Computed values

When K3OsTa2O9 (P-3m1) is calculated with r2SCAN meta-GGA, the maximum local magnetic moment is 1.21 Bohr magnetons, the magnetization is 0.00 T and the energy by which FM order is favored over the best competing order is -147 meV per magnetic atom.